AgCdCuGeS4 (I-4) by PET-OMAD-S+D3(BJ) (machine-learned potential) -> E_f -0.44 eV/atom
HfSn2 (Cmcm), (001) plane strained biaxially by -2.25% by LDA -> electronic density of states near the Fermi level (within about 0.2 eV) 0.387 states/eV per atom
AgGaSn2 (P4/mmm) by LDA -> electronic density of states near the Fermi level (within about 0.2 eV) 0.383 states/eV per atom, avg. Fermi velocity v_F 9.320 10⁵ m/s
tetrachloroplumbane (C2/c) by r2SCAN+D3(BJ) -> shortest Cl–neighbor distance in the first coordination shell 2.399 Å, longest Cl bond length in the first coordination shell 2.400 Å